[PBEsol ΔSCF on r2SCAN+rVV10 geometries] bare, unpassivated NiSi(010) (space group No. 62, Pnma setting, b shortest), surface Ni atom (bonded to 4 Si, and to N of the adsorbate; 0.2 Å above the adsorbate-free surface's top heavy atom; one of 2 alike) beside intact adsorbed Sn(NMe2)4, θ = 0.44 nm⁻² (remark: its lab check passed, but had no case like this; the thin slab distorts; the surface is metastable, as it has a lower form; its calibration, in a metal, may not carry over; at best metastable, as a reacted form is lower): core-level Ni 2p3/2 binding energy (from the Fermi level, calibrated to one measured line) = 852.97 eV